Simulation summary

When the (1 1 2) surface of Ta4CoAs (#97) (NSP calculation) is calculated with r2SCAN, the work function is 4.0 eV.
When LuCuTe2 (P3m1) (compare: mixture) is calculated with PBEsol against the same mixture, the energy in PBEsol above the mixture of its competing phases is 36 meV per atom.
When BaMg2P2 (#139) is calculated with LAK, the density is 3.39 g/cm³ and the energy above competing phases is 36 meV/atom.
We ran r2SCAN on HfCr6Be6 (Immm) and found that its net moment is 0.0 μB/atom.